Simulation summary

According to RPBE//r2SCAN+rVV10, the reaction O-H* + O-P(NMe2)2* → (O)2P(NMe2)* + HNMe2 (later ligand exchange; following O-H* + P(NMe2)3 → O-P(NMe2)2* + HNMe2; the grafted P is bonded to one O of the surface) on amorphous SiO2 with 4.1 OH per nm² (1.45 nm² cell) (remark: r2SCAN+rVV10 missed its lab check on barriers; a lower path may exist; one patch of a glass that a learned potential made) has a reaction barrier of 0.97 eV and an E(TS) − E(adsorbed products) of 1.31 eV.
At the RPBE//r2SCAN+rVV10 level, the reaction Si2Cl6(g) → Si2Cl5* + Cl* (dissociative adsorption; Si2Cl5 goes to the Si rest atom and Cl to the Si adatom) at an adatom and the nearest rest atom (bare Si and bare Si) on clean (111) surface of silicon in its 2×2 adatom reconstruction (A = 1.54 nm² per surface cell) (remark: r2SCAN+rVV10 missed its lab check on barriers) shows an activation energy with respect to the adsorbed reactant of 0.65 eV, a transition-state energy relative to the separated reactants of 0.89 eV, a reverse barrier of 1.97 eV and an overall energy barrier (largest rise from any state to a later one) of 0.89 eV.
According to RPBE//r2SCAN+rVV10, the ligand transfer F* + AlCl2(CH3) → Cl* + AlFCl(CH3), which hands Cl to a top Sc atom (originally bonded to 5 F) on fivefold site on the (100) surface of ScF3 (surface area of 1.62 nm² per cell) (remark: r2SCAN+rVV10 missed its lab check on barriers; no saddle was found) has a reaction barrier with respect to the adsorbed reactant of 1.36 eV.
According to RPBE//r2SCAN+rVV10, the ligand transfer Cl* + BBr3 → Br* + BClBr2, which hands Br to a top Ni atom (originally bonded to 5 Cl) on NiCl2 (10-14) surface (surface area of 1.44 nm² per cell) (remark: r2SCAN+rVV10 missed its lab check on barriers; a lower path may exist; the saddle may be that of another motion) has a reaction barrier with respect to the adsorbed reactant of 0.93 eV, a transition-state energy relative to the separated reactants of 1.14 eV, a reverse reaction barrier with the products still adsorbed of 1.04 eV and an overall barrier including desorption (largest rise from any state to a later one) of 1.14 eV.
According to r2SCAN+rVV10, the etch step (*Ge)SiCl3 + HCl(g) → *GeH + SiCl4(g) (HCl breaking the last Si-Ge back bond) on Ge(111), with one H on each top Ge atom (1.25 nm² cell) (remark: this method missed its lab check on barriers) has a reaction barrier measured from the adsorbed initial state of 1.93 eV, a transition-state energy relative to the separated reactants of 1.73 eV, an E(TS) − E(adsorbed products) of 2.31 eV and an overall energy barrier (largest increase from any state to a subsequent one, including desorption) of 1.93 eV.
According to ωB97M-V//r2SCAN+rVV10, the reaction O-H* + ZnEt2 → O-ZnEt* + C2H6 (first ligand exchange) on β-Si3N4(0001) with 6.0 OH and 6.0 NH per nm² (1.50 nm² cell) (remark: r2SCAN+rVV10 missed its lab check on barriers) has an activation energy with respect to the adsorbed reactant of 0.98 eV, a transition-state energy relative to the separated reactants of 0.31 eV, a reverse activation barrier measured from the adsorbed final state of 1.91 eV and an overall energy barrier including desorption (largest rise from any state to a later one) of 0.98 eV.
At the RPBE//r2SCAN+rVV10 level, the reaction Co(CO)3(NO) → Co(CO)2(NO)* + CO (neutral ligand's displacement) on hydroxylated monoclinic HfO2(-111), with 2.3 terminal OH and 2.3 bridging OH per nm² (1.31 nm² cell) (remark: not checked against measurements; a higher saddle may lie on the way; a more strongly bound state lies off this path) shows an activation energy with respect to the adsorbed reactant of 1.31 eV and an overall energy barrier including desorption (largest rise from any state to a later one) of 1.80 eV.
According to HSE06-D3(BJ)//r2SCAN+rVV10 with a ωB97M-V cluster correction, the etch step Cl2(g) → Cl (on the site's neighbour Ge) + Cl (on the site's own Si), with the surface's Si-Ge parted (the first reaction of Cl2 near the Si-Si back bond of (*Ge)(*GeH)(*Si)SiH) on dimerized Si0.5Ge0.5(100)-(2×1) with all dimer atoms singly capped by hydrogen (at a site with one Si that starts bonded to H at 1.49, Si at 2.36, Ge at 2.40 and Ge at 2.45 Å, 1.22 nm² cell) (remark: r2SCAN+rVV10 missed its lab check on barriers; another bond may react more easily; one random arrangement of the alloy) has a reaction barrier measured from the adsorbed initial state of 0.87 eV, a transition-state energy relative to the separated reactants of 0.69 eV, a reverse barrier of 4.01 eV and an overall energy barrier (largest rise from any state to a later one) of 0.87 eV.
According to RPBE//r2SCAN+rVV10, the reaction H2(g) + Cl* → H* + HCl(g) (exchange with a surface group; the molecule's H atom bonds to the surface group's Cl atom, and the rest of the molecule stays on the surface) at a surface Al atom on otherwise clean AlN(11-20) (hydrogen attached to an adjacent nitrogen atom, in-plane cell area 1.07 nm²) (remark: not checked against measurements; no saddle was found) has a ΔE‡ relative to the adsorbed reactants of 1.60 eV.
At the HSE06-D3(BJ)//r2SCAN+rVV10 level, the reaction O-H* + O-Zr(NMe2)3* → (O)2Zr(NMe2)2* + HNMe2 (later ligand exchange; following O-H* + Zr(NMe2)4 → O-Zr(NMe2)3* + HNMe2; the grafted Zr is bonded to two O and one OH of the surface) on amorphous Ta2O5 with 4.7×10¹⁴ OH/cm² (A = 1.27 nm² per surface cell) (remark: r2SCAN+rVV10 missed its lab check on barriers; one patch of a glass that a learned potential made; the proton has already passed before the step; the saddle may be that of another motion; the starting fragment isn't quite the equation's) shows a reaction barrier referenced to the starting point of the path of 0.47 eV, a reverse activation barrier measured from the adsorbed final state of 0.14 eV and an overall energy barrier including desorption (largest rise from any state to a later one) of 1.05 eV.
At the r2SCAN+rVV10 level, the reaction Si-O + H2 → Si-H + H-O of one molecule with one Si-O bond in vitreous La2Si2O7 (scission of one typical 1.61 Å bond, first shell of attacked Si: 4 O, of departing O: 1 Si + 2 La, O-centered angles involving this bond 95° and 139°) (remark: barely checked against measurements; a learned potential made the glass; other bonds change too; probably about 0.2 eV too low, to judge by coupled cluster on molecules; the search is unsure in glasses with a metal; includes the molecule's move from another atom, where it may react more easily; the attacked bond doesn't fully break) shows a barrier to reaction from the molecule's energetically most favourable state beside the bond of 2.26 eV.
According to HSE06-D3(BJ)//r2SCAN+rVV10, the ligand transfer F* + CCl4 → Cl* + CFCl3, which hands Cl to a top Al atom (originally bonded to 2 O and 2 F) on fluorinated α-Al2O3(0001) with 10.2×10¹⁴ F/cm² (surface area of 1.37 nm² per cell) (remark: r2SCAN+rVV10 missed its lab check on barriers; the starting site has a lower form) has a reaction barrier with respect to the adsorbed reactant of 0.51 eV, a transition-state energy relative to the separated reactants of 0.11 eV, a reverse reaction barrier with the products still adsorbed of 0.53 eV and an overall barrier including desorption (largest rise from any state to a later one) of 0.51 eV.
At the r2SCAN+rVV10 level, the reaction SiH3(NiPr2) → SiH3* + NiPr2* (dissociative adsorption) on InAs(110) clean surface (A = 1.57 nm² per surface cell) (remark: this method missed its lab check on barriers; a lower path may exist) shows an activation energy with respect to the adsorbed reactant of 1.42 eV, a transition-state energy relative to the separated reactants of 0.61 eV, a reverse barrier of 0.67 eV and an overall energy barrier (largest rise from any state to a later one) of 1.42 eV.
At the ωB97M-V//r2SCAN+rVV10 level, the etch step *Ga + *OH + HF(g) + NH3(g) → *Ga-F + H2O(g) + NH3(g) (HF turning OH into H2O, with NH3 as the proton's relay) on OH/H2O-terminated GaN(0001) (3:1 ratio, one ligand on every top Ga) (surface area of 1.05 nm² per cell) (remark: not checked against measurements; a barrierless path may exist; a higher saddle may lie on the way; the polar slab has an unscreened field; the saddle covers only a later part of the step; the saddle may be that of another motion; the surface is metastable, as it has a lower form) shows an Ea (relative to an intermediate) of 0.28 eV, a transition-state energy relative to the separated reactants of -0.93 eV and an overall barrier including desorption (largest rise from any state to a later one) of 1.21 eV.
According to ωB97M-V//r2SCAN+rVV10, the ligand transfer O* + COCl2 → O-COCl* + Cl*, which hands Cl to a top Zr atom (originally bonded to 6 O) on clean (-111)-oriented slab of monoclinic ZrO2 (surface area of 1.33 nm² per cell) (remark: not checked against measurements; a lower path may exist) has a reaction barrier with respect to the adsorbed reactant of 0.20 eV, a transition-state energy relative to the separated reactants of -0.71 eV, a reverse barrier of 2.36 eV and an overall barrier (largest rise from any state to a later one) of 0.20 eV.
At the RPBE//r2SCAN+rVV10 level, the reaction AsH2C(CH3)3(g) + CH3* → AsHC(CH3)3* + CH4(g) (exchange with a surface group; the molecule's H atom bonds to the surface group's C atom, and the rest of the molecule stays on the surface) at a surface Ga atom on otherwise clean 2×2-reconstructed GaAs(111)A (H bonded to a neighbouring As, A = 1.66 nm² per cell) (remark: not checked against measurements) shows an activation energy with respect to the adsorbed reactant of 1.18 eV, a transition-state energy relative to the separated reactants of 1.17 eV and a reverse activation barrier measured from the adsorbed final state of 1.70 eV.
At the RPBE//r2SCAN+rVV10 level, the reaction PH3(g) + CH3* → PH2* + CH4(g) (exchange with a surface group; the molecule's H atom bonds to the surface group's C atom, and the rest of the molecule stays on the surface) at a surface Ga atom on otherwise clean GaSb(110) surface (H bonded to a neighbouring Sb, A = 1.58 nm² per cell) (remark: not checked against measurements) shows an activation energy with respect to the adsorbed reactant of 1.30 eV, a transition-state energy relative to the separated reactants of 1.10 eV and a reverse activation barrier measured from the adsorbed final state of 1.64 eV.